According to bond-order (force field), zinc-blende GaAs (F-43m) (-3% biaxial strain in the (001) plane) has an energy relative to the unstrained cell of 16.31 meV/atom and a mean in-plane stress, positive in tension of -3.914 GPa. At the DFT (PBEsol) level, ordered In0.5Ga0.5Sb (Pm, No. 6) shows a computed band gap of 0.00 eV. In the lab, In0.5Ga0.5Sb (alloy, F-43m) shows a band gap of 0.43 eV.